First-principles data

At the r2SCAN+rVV10 level, an N atom (bonded to 2 C and Hf, and to Mo of the surface; one of 2 alike) of intact adsorbed Hf(NEtMe)4 on Mo(110)-(2×1) with 0.5 ML of O in threefold hollow sites (adsorbate coverage of 0.55 per nm²) (remark: at best metastable, as a reacted form is lower) shows a length of the shortest nitrogen–carbon bond of 1.47 angstrom, a longest N–C bond length of 1.49 angstrom, a N–Hf bond length of 2.32 angstrom, a bond length between adsorbate N and surface Mo of 2.42 angstrom and a Δz above the uppermost heavy atom of the adsorbate-free surface of 1.3 angstrom.
At the r2SCAN+rVV10 level, an N atom (in C4H13N2OZr; bonded to 2 C and Zr, and to Ga of the surface) of the adsorbed product of the step O-Zr(NMe2)3* + H2O → O-Zr(NMe2)2(OH)* + HNMe2 (earlier: Zr(NMe2)4 binds at O-H and loses NMe2 as HNMe2) on amorphous InGaZnO4 with 6.9 OH per nm² (coverage 0.86 per nm²) (remark: one small patch, and a learned potential made the glass; the surface is metastable, as it has a lower form; the product may have lower forms) shows a length of the shortest nitrogen–carbon bond of 1.46 angstrom, a longest N–C bond length of 1.47 angstrom, a N–Zr bond length of 2.30 angstrom, a bond length between adsorbate N and surface Ga of 1.98 angstrom and a Δz above the uppermost heavy atom of the adsorbate-free surface of 0.8 angstrom.